[LDA on r2SCAN+rVV10 geometries] free-standing ZrO2 slab (parent phase: tetragonal P42/nmc, orientation: (101), cation layers: 6), indexed on a 3.6 × 3.6 × 5.2 Å cell, with 2 H2O taken up on each face, doped with 2 N for O and 1 O vacancy per 45 Å² cell, dopants in the second cation layer (remark: not checked against measurements; includes a lasting rearrangement of the host): solution energy (taking up NH3 and giving off H2O) = 2.365 eV per N